Within transition-state theory on r2SCAN-D4//PBE0-D3(BJ), the gas-phase reaction V(OMe)4 + NH3 → V(NH2)(OMe)3 + MeOH (remark: not checked against measurements; the saddle lies below the separated products; the barrier from the reactants' complex may be much higher) is found to have a log10 of the effective first-order rate constant in s⁻¹ for 100 Pa of coreactant at 200 °C of -3.3, a log10 of the effective first-order rate constant in s⁻¹ for 100 Pa of coreactant at 300 °C of -2.3 and a log10 of the effective first-order rate constant in s⁻¹ for 100 Pa of coreactant at 400 °C of -1.5.
Within transition-state theory on r2SCAN+rVV10, the reaction O-H* + SiMe2(nOct)(NMe2) → O-SiMe2(nOct)* + HNMe2 (SiMe2(nOct)(NMe2) = (dimethylamino)dimethyl(octyl)silane) on amorphous SiO2 surface bearing 4.1 OH groups per nm² (A = 2.90 nm², P = 10 Pa) (remark: this method missed its lab check on sticking probabilities; a lower path may exist; crowded by its periodic images; no saddle was found; one patch of a glass that a learned potential made; the slab has a lower form) is found to have a log₁₀ of the net reaction rate per surface site (s⁻¹) at 150 °C, side reactions ignored of 1.9, a log₁₀ of the net reaction rate per surface site (s⁻¹) at 250 °C, side reactions ignored of 0.9, a log₁₀ of the net reaction rate per surface site (s⁻¹) at 350 °C, side reactions ignored of 0.2 and a log₁₀ of the net reaction rate per surface site (s⁻¹) at 450 °C, side reactions ignored of -0.3.
Within transition-state theory on r2SCAN-D4//ωB97M-V, the gas-phase reaction Y(iPr-fmd)3 + H2O → Y(OH)(iPr-fmd)2 + HiPr-fmd (iPr-fmd: N,N'-diisopropylformamidinato) (remark: not checked against measurements; the saddle lies below the separated products; the reactants first form a complex; the barrier from the reactants' complex may be much higher; at the collision or kT/h limit) is found to have a log10 of the effective first-order rate constant in s⁻¹ for 100 Pa of coreactant at 200 °C of 7.0 and a log10 of the effective first-order rate constant in s⁻¹ for 100 Pa of coreactant at 300 °C of 6.9.
Within r2SCAN+rVV10, HCl-adsorbed AlN(10-10) (surface density 1.1 HCl nm⁻², no preadsorbed species) (0.93 nm² surface cell) (remark: from a provisional projection) is found to have an average Cl–Al ICOHP of added Cl bonded to 1 Al of -7.20 eV and an ICOBI bond index of the Cl–Al bonds, averaged over added Cl with Al coordination number 1 of 0.83.
CF adsorbed on Ru(0001), with a quarter layer of O in hcp hollows (2×2) (coverage 0.99 per nm², intact) was studied in r2SCAN+rVV10 (remark: not checked against measurements; at best metastable, as a reacted form is lower in r2SCAN+rVV10), where its adsorbate binding energy Eb (more negative = stronger binding) equals -4.97 eV.
Within rev-vdW-DF2, an ordered monolayer of C6H6O (R-OH → RO* + ½ H2, R = phenyl) on bare (111)-oriented copper surface (surface density 5.21 molecules per nm², 2 in each cell) (remark: not checked against measurements) is found to have an energy of reaction per attached molecule starting from the unfunctionalised substrate and the gas (negative if downhill) of -0.38 eV, a monolayer formation energy per unit area from the uncoated surface and the gas (negative if favourable) of -2.0 eV/nm² and a work function Φ of the uncoated substrate of 5.08 eV.
Within PBEsol + SOC + Landauer transport, Ir substituting for Al at the asymmetric 52.2° grain boundary (3 -4 0)/(2 -11 10) (Σ75) in CsCl-type IrAl (lowest arrangement found, 5.95 antisite atoms per nm²) (remark: the same calculation in r2SCAN missed its lab check on pure metals' clean boundaries; may not be converged) is found to have an AR of 8.60 fΩ m², a mean electron reflectance with the (3 -4 0) grain as the incident side of 72.3 %, a mean electron reflectance with the (2 -11 10) grain as the incident side of 72.7 % and an area-normalised Landauer conductance, G/A of 0.08427 ×10¹⁵ S/m².
Within RPBE//rev-vdW-DF2, Al(N(CH3)2) adsorbed on Al/Ni-terminated NiAl(110) (remark: the same calculation in rev-vdW-DF2 missed its lab check) is found to have an energy of formation from Al(s), CH4(g), NH3(g) and H2(g) of 1.42 eV.
oxygen interstitial (O_i) in a-In-Ga-Zn-O with In:Ga:Zn = 3:2:1 (at a site where it rests at charge 0 as a peroxide ion, with O bonded to Ga at 1.93 Å, In at 2.28 Å, and O bonded to In at 2.25 Å) was studied in DD-PBE0 (remark: a learned potential made the glass; not checked against measurements, and a related check on crystals missed; a single hole may be bound too weakly; one site in one model; includes a lasting rearrangement of the glass; a lower form of another sort isn't counted), where its effective correlation energy U equals -1.92 eV.
Within optB88-vdW//r2SCAN+rVV10, the reaction [C2H3O2]* + Hf(OiPr)4 → OiPr* + [C2H3O2]Hf(OiPr)3 (Hf(OiPr)4 = tetraisopropoxohafnium) at a full inhibitor layer of acetic acid (bound by AcOH + NH2* → C2H3O2* + NH3; 4.3 per nm²), less one molecule per cell, on a-Si3N4 with an areal density of 4.3 per nm² for NH2 and 4.3 per nm² for NH (1.16 nm² supercell) (remark: not checked against measurements; from a constrained structure, not a true saddle; its edge-sharing tetrahedra may be unusually reactive; one patch of a glass that a learned potential made; the slab has a lower form) is found to have a transition-state energy relative to the separated reactants of 0.31 eV.
Within PBE0-D3(BJ)//ωB97X-D3(BJ), the gas-phase dissociation GeH(OMe)3 → GeH(OMe)2 + OCH3 (remark: not checked against measurements) is found to have a dissociation energy at 0 K of 3.64 eV.
Within LDA, a (100) superlattice of rutile TiO2 and SiO2 (3 and 1 cation planes in turn, stress-free, space group P2/m, the ideal rutile cell's axes, single domain at 0 K and fixed strain) (remark: the same calculation in r2SCAN+rVV10 missed its lab check; undoped rutile TiO2 comes out much too soft) is found to have a lowest principal static dielectric constant of 32.2, an intermediate principal value of the static permittivity tensor of 58.3 and a max. principal static k-value of 148.
Within DLPNO-CCSD(T)/CBS//B3LYP-D4 plus ωB97M-V/SMD solvation, the aqueous oxidation of the Si-Ge bond of SiH2F-GeH3 (a cluster model of SiGe) by H2O2 (3 further explicit waters, etchant at 1 mol/L, multistep oxidation) (remark: this method missed its lab check; the change with temperature is unreliable; ωB97M-V's barriers for Ge and SiGe are far above those from measured etch rates) is found to have a per-bond log10 TST rate (rate in s⁻¹) for 1 M etchant at T = 80 °C of -1.2.
an extra Ga atom in amorphous SiBCN with 8% H (charge +1, Fermi level at mid-gap, mean over cells' lowest sites) was studied in HSE06 on r2SCAN geometries (remark: not checked against measurements; the glass is a bond-switching model; the guest binds to a flaw of the glass in some cells; the glass settled further in some cells), where its solution energy relative to a free Ga atom equals -2.65 eV.
Within r2SCAN molecular dynamics, the recoil ejection of H from the surface of H-terminated Si0.5Ge0.5(100)-(2×1) (one H per dimer atom) after addition of 0.8 HF per nm² (hydrogen at the very top of the slab, attached through 1 H–Ge bond, recoiling perpendicularly outward, 0 K, 1.22 nm² cell) (remark: not checked against measurements; from the kinematics of one elastic head-on hit from behind, so not a sputtering threshold) is found to have a minimum He projectile energy E_min for the threshold recoil of 5.05 eV, a minimum Ne projectile energy E_min for the threshold recoil of 17.9 eV, a minimum Ar projectile energy E_min for the threshold recoil of 33.8 eV, a minimum Kr projectile energy E_min for the threshold recoil of 69.0 eV, a minimum Xe projectile energy E_min for the threshold recoil of 107 eV and an incident e⁻ energy at the onset of ejection by direct momentum transfer of 1.49 keV.
a single Mo impurity in carbon-doped silicon oxide (SiCOH) with 25% CH2 bridging (defect charge +3, EF at mid-gap, mean over cells (lowest-energy site in each)) was studied in r2SCAN (remark: not checked against measurements; the glass is a bond-switching model), where its insertion energy relative to bulk Mo equals 9.81 eV and its solution energy relative to a free Mo atom equals 4.20 eV.
The (N_O–N_O) defect complex in baddeleyite-type hafnium oxide (charge -1, spin 1/2, on the O site with 4 Hf at a mean 2.20 Å and the O site with 4 Hf at a mean 2.20 Å, about Ci symmetry, nucleus: O with 4 Hf at 2.14 to 2.26 Å, 2.78 Å from the atom with the most spin, mean of 2 alike) was studied in HSE06 (remark: this charge is never the stable one), where its ¹⁷O principal hyperfine coupling constant (smallest in magnitude) equals -1.59 MHz, its ¹⁷O HFC principal value Aii (second largest in magnitude) equals -1.65 MHz, its ¹⁷O principal hyperfine coupling constant (largest in magnitude) equals -9.70 MHz and its core correction A1c to the ¹⁷O Fermi-contact hyperfine coupling equals 2.03 MHz.
Within r2SCAN-D4//ωB97X-D3(BJ), gaseous MoCl4(NEtMe)⁻ (triplet, anion of: tetrachloro(ethylmethylamido)molybdenum) (remark: the singlet is spin-contaminated, so the true gap is probably about twice this) is found to have a ΔE_elec(singlet − triplet) of 0.38 eV.
the surface reaction PH* → H* + P* on the Si-terminated MnP-type RhSi(011) surface (axes b < a < c) was studied in rev-vdW-DF2 (remark: this method missed its lab check), where its activation energy from the adsorbed reactant equals 0.48 eV.
gaseous YCl3(SMe2) was studied in PBE0-D3(BJ), where its shortest Y-Cl distance, centre to ligand equals 2.455 Å, its d_max(Y-Cl), center to ligand equals 2.467 Å, its Y-S bond length (central atom to ligand) equals 2.784 Å, its IAO atomic charge at the Y center equals 1.14 e and its QTAIM charge on the central Y equals 2.11 e.
a pseudomorphic W overlayer on clean TiC(100) (3 monolayers) was studied in r2SCAN+rVV10, where its work function (WF) equals 4.44 eV, its d_min between first-ML atoms and substrate C equals 2.06 Å, its Bader charge per atom in the first layer equals 0.26 e, its absolute Hirshfeld spin moment per atom of the top layer equals 0.00 Bohr magnetons and its surface d-band center vs. EF, top layer equals 0.02 eV.
Within HISS, interstitial H in amorphous Ga-Zn oxide (Ga:Zn = 1:5) (150-atom sample no. 5) (remark: a learned potential made the glass; not checked against measurements) is found to have an E_CBM − ε(+1/-1) for the lowest-energy site at each q (hydride only at q = -1) of -0.32 eV and a depth of the thermodynamic transition level ε(+1/-1) below the CBM, using the most stable site for each charge of -0.21 eV.
Within rev-vdW-DF2//r2SCAN+rVV10, clean anatase TiO2(101) with adsorbed SF6 (molecular adsorption, coverage 0.86 nm⁻²) (remark: not checked against measurements) is found to have an adsorbate binding energy Eb (more negative = stronger binding) of -0.23 eV.
Within ωB97M-V//ωB97X-D3(BJ), the reaction WF5(NH2)(g) + e⁻ → WF5⁻(g) + NH2(g) (remark: not checked against measurements) is found to have a thermodynamic threshold (T = 0 K) of 0.89 eV.